Computed values

r2SCAN + spin-orbit coupling predicts that triclinic Rb4SnGeSe6 (space group P1, #1) has a valence-band spin splitting of 7 meV and a conduction-electron spin splitting of 0.00 meV.
r2SCAN + spin-orbit coupling gives triclinic C7H8CuIN2O2 (space group P-1, #2) a valence-band spin splitting of 0.00 meV, a linear-in-k valence-band spin-splitting parameter of 0.00 eV Å, a conduction-electron spin splitting of 0.00 meV and a CB spin-splitting coefficient α of 0.00 eV Å.